Simulation summary

compound; theory; remark; log10(k_f/s⁻¹) at 200 °C; log10(k_f/s⁻¹) at 300 °C; log10(k_f/s⁻¹) at 400 °C; log10 of the site-normalized backward rate constant in s⁻¹ at unit coverages, 300 °C
bond scission of adsorbed CHCHCH that gives C₂H₂* and CH* on the Al-terminated (10-11) surface of Ni₂Al₃; harmonic transition-state theory on rev-vdW-DF2; "this method missed its lab check on barriers; a much lower path may exist"; -2.2; 0.4; 2.3; -6.3